rigid-ion Morse (force field) run on ZrGeO4 (space group P4/nbm), -1% biaxial strain in the (001) plane finished: energy difference ΔE with respect to the unstrained lattice = 3.571 meV atom⁻¹, direction-averaged in-plane stress σip (positive for tension) = -5.630 GPa
PBEsol run on zircon-type ZrSiO4, -1% biaxial strain parallel to (110) finished: energy difference ΔE with respect to the unstrained lattice = 2.252 meV atom⁻¹, direction-averaged in-plane stress σip (positive for tension) = -3.270 GPa
PET-OMat-S (machine-learned potential) run on Ba2MgAgAl4 (space group C2/m), -0.8% uniaxial strain along [010] finished: energy difference ΔE with respect to the unstrained lattice = 0.313 meV atom⁻¹, σ_uniaxial (tensile > 0) = -0.424 GPa
rigid-ion Morse (force field) run on CaSc2O4 (space group Pnma), +4.5% uniaxial strain parallel to [010] finished: energy difference ΔE with respect to the unstrained lattice = 19.41 meV atom⁻¹, σ_uniaxial (tensile > 0) = 11.42 GPa
r2SCAN run on Au2CuSn4 (space group C2/m), +4.5% biaxial strain in the (010) plane (remark: doubtful) finished: energy difference ΔE with respect to the unstrained lattice = 23.88 meV atom⁻¹
PBEsol run on VCo3 (space group P63/mmc), -1.5% biaxial strain in the (0001) plane finished: energy difference ΔE with respect to the unstrained lattice = 9.563 meV atom⁻¹, direction-averaged in-plane stress σip (positive for tension) = -10.20 GPa
rev-vdW-DF2 run on C10H4Cl5NO2S (space group P-1), -2% uniaxial strain parallel to [001] finished: energy difference ΔE with respect to the unstrained lattice = 0.189 meV atom⁻¹, σ_uniaxial (tensile > 0) = -0.174 GPa
MS1 run on Mg3BN3 (space group P4/mmm), +1.5% strain along [001], no Poisson relaxation finished: energy difference ΔE with respect to the unstrained lattice = 1.830 meV atom⁻¹, σ_uniaxial (tensile > 0) = 4.092 GPa
MACE-MPA-0 (machine-learned potential) run on Mg2NiGaO6 (space group R3), -0.5% biaxial strain parallel to (0001) finished: energy difference ΔE with respect to the unstrained lattice = 0.394 meV atom⁻¹, direction-averaged in-plane stress σip (positive for tension) = -1.278 GPa
HSE06 run on Y7Ni2TeSe (space group Imm2), +1% strain along [001], no Poisson relaxation finished: energy difference ΔE with respect to the unstrained lattice = 0.755 meV atom⁻¹, σ_uniaxial (tensile > 0) = 0.879 GPa
PET-OMat-S (machine-learned potential) run on Pt2CoNiAl6 (space group Pm), +1.5% biaxial strain in the (001) plane finished: energy difference ΔE with respect to the unstrained lattice = 5.116 meV atom⁻¹, direction-averaged in-plane stress σip (positive for tension) = 3.554 GPa
LDA run on SrGe2I6 (space group C2/m), +2% biaxial strain in the (001) plane finished: energy difference ΔE with respect to the unstrained lattice = 2.666 meV atom⁻¹, direction-averaged in-plane stress σip (positive for tension) = 0.575 GPa
PET-OMat-S (machine-learned potential) run on Cr6InSi (space group Pm-3), +2% biaxial strain parallel to (001) finished: energy difference ΔE with respect to the unstrained lattice = 9.638 meV atom⁻¹, direction-averaged in-plane stress σip (positive for tension) = 5.866 GPa
MACE-MPA-0 (machine-learned potential) run on Y4AuZn (space group P4/mmm), +2.4% biaxial strain in the (001) plane finished: energy difference ΔE with respect to the unstrained lattice = 6.998 meV atom⁻¹, direction-averaged in-plane stress σip (positive for tension) = 1.702 GPa
SevenNet-l3i5 (machine-learned potential) run on Gd4PtHg2Ga (space group Pmmm), -2.25% uniaxial strain parallel to [010] finished: energy difference ΔE with respect to the unstrained lattice = 1.327 meV atom⁻¹, σ_uniaxial (tensile > 0) = -0.755 GPa
r2SCAN run on ScAg2O4 (space group I4_1/a), -2% biaxial strain parallel to (001) finished: energy difference ΔE with respect to the unstrained lattice = 8.726 meV atom⁻¹, direction-averaged in-plane stress σip (positive for tension) = -5.868 GPa
SevenNet-l3i5 (machine-learned potential) run on TiWO5 (space group Amm2), -1% biaxial strain in the (010) plane finished: energy difference ΔE with respect to the unstrained lattice = 3.931 meV atom⁻¹, direction-averaged in-plane stress σip (positive for tension) = -4.776 GPa
rVV10 run on Ba3BiAs4 (space group Immm), +2.25% uniaxial strain along [001] finished: energy difference ΔE with respect to the unstrained lattice = 2.296 meV atom⁻¹, σ_uniaxial (tensile > 0) = 0.957 GPa
rVV10 run on P (space group R-3m), +1.2% uniaxial strain parallel to [0001] finished: energy difference ΔE with respect to the unstrained lattice = 0.231 meV atom⁻¹, σ_uniaxial (tensile > 0) = 0.267 GPa
BEEF-vdW run on MoO3 (space group Cmcm), +0.5% uniaxial strain along [010] (remark: doubtful: it relaxed to a cell whose proportions differ from the given one's by over 8%) finished: energy difference ΔE with respect to the unstrained lattice = -0.056 meV atom⁻¹, σ_uniaxial (tensile > 0) = 0.098 GPa
LDA run on Hf2CN4 (space group P-3m1), +2% biaxial strain in the (0001) plane finished: energy difference ΔE with respect to the unstrained lattice = 8.792 meV atom⁻¹, direction-averaged in-plane stress σip (positive for tension) = 6.283 GPa
MACE-MPA-0 (machine-learned potential) run on Zr2V2B3 (space group C2/m), +2% biaxial strain parallel to (010) finished: energy difference ΔE with respect to the unstrained lattice = 8.640 meV atom⁻¹, direction-averaged in-plane stress σip (positive for tension) = 4.919 GPa
r2SCAN+rVV10 run on Pb5SnS5Te (space group P3m1), -1% biaxial strain parallel to (0001) finished: energy difference ΔE with respect to the unstrained lattice = 1.314 meV atom⁻¹, direction-averaged in-plane stress σip (positive for tension) = -0.693 GPa
r2SCAN run on Ag12In3Bi (space group Im-3m), -1.2% uniaxial strain parallel to [001] finished: energy difference ΔE with respect to the unstrained lattice = 0.204 meV atom⁻¹, σ_uniaxial (tensile > 0) = -0.177 GPa
PET-OMat-S (machine-learned potential) run on Ni6AlTe2 (space group I4mm), -1.5% uniaxial strain parallel to [001] finished: energy difference ΔE with respect to the unstrained lattice = 0.823 meV atom⁻¹, σ_uniaxial (tensile > 0) = -1.147 GPa
PET-OMat-S (machine-learned potential) run on Pt7Ni4 (space group P-1), -2% biaxial strain parallel to (010) finished: energy difference ΔE with respect to the unstrained lattice = 10.83 meV atom⁻¹, direction-averaged in-plane stress σip (positive for tension) = -6.147 GPa
PET-MAD-S 1.6 (machine-learned potential) run on LaSO (space group Cmce), +3.6% shear strain between [100] and [001] finished: energy difference ΔE with respect to the unstrained lattice = 2.148 meV atom⁻¹, σ_shear = 0.963 GPa
Stillinger-Weber (force field) run on Cd3HgS4 (space group Amm2), +0.75% biaxial strain in the (010) plane finished: energy difference ΔE with respect to the unstrained lattice = 1.370 meV atom⁻¹, direction-averaged in-plane stress σip (positive for tension) = 1.055 GPa
PET-OMat-S (machine-learned potential) run on SrLu2HfO6 (space group R-3), +1% biaxial strain parallel to (0001) finished: energy difference ΔE with respect to the unstrained lattice = 2.885 meV atom⁻¹, direction-averaged in-plane stress σip (positive for tension) = 3.017 GPa
MACE-MPA-0 (machine-learned potential) run on monoclinic WO3 (space group P2_1/c), applied [010]–[001] shear of +1.5% (remark: doubtful: the cells may differ in a second way, such as a distortion that only some of them made, so their differences needn't come from the stated change) finished: energy difference ΔE with respect to the unstrained lattice = 0.343 meV atom⁻¹
MACE-MPA-0 (machine-learned potential) run on Hf2NbAl (space group Cmcm), -3% uniaxial strain parallel to [001] finished: energy difference ΔE with respect to the unstrained lattice = 8.795 meV atom⁻¹, σ_uniaxial (tensile > 0) = -4.935 GPa
MACE-MPA-0 (machine-learned potential) run on Hf2Pt2Co2ZnGa (space group P-4m2), +0.75% uniaxial strain along [110] finished: energy difference ΔE with respect to the unstrained lattice = -0.575 meV atom⁻¹, σ_uniaxial (tensile > 0) = -1.733 GPa